Q: What does rVV10 give for YSBr (Pmmn, #59) (remark: without LO-TO splitting)?
A: The highest-frequency Γ mode without LO–TO splitting is 303 1/cm.

Q: What does r2SCAN give for MgZnSnO4 (Imma) (remark: without LO-TO splitting)?
A: The highest-frequency Γ mode without LO–TO splitting is 654 1/cm.

Task: estimate the BEEF-vdW result for InB2P2Sb (P3m1) (remark: without LO-TO splitting).
Answer: highest-frequency Γ mode without LO–TO splitting 677 1/cm

Task: estimate the r2SCAN result for Sr3VBiO8 (R3m, #160) (remark: without LO-TO splitting).
Answer: highest-frequency Γ mode without LO–TO splitting 849 1/cm

Task: estimate the SevenNet-l3i5 (machine-learned potential) result for Mo4WRu3 (I4/mmm, #139) (remark: without LO-TO splitting).
Answer: highest-frequency Γ mode without LO–TO splitting 211 1/cm

Task: estimate the rev-vdW-DF2 result for Ca3SeC3 (P-6m2, #187) (remark: without LO-TO splitting).
Answer: highest-frequency Γ mode without LO–TO splitting 1685 1/cm

Task: estimate the LDA result for Ti3InN (Pm-3m, #221) ([001] axis strained uniaxially by +3%) (remark: without LO-TO splitting).
Answer: highest-frequency Γ mode without LO–TO splitting 647 1/cm

Q: What does MACE-MPA-0 (machine-learned potential) give for CrIr3 (Pm-3m, #221) ([111] axis strained uniaxially by +1%) (remark: without LO-TO splitting)?
A: The highest-frequency Γ mode without LO–TO splitting is 181 1/cm.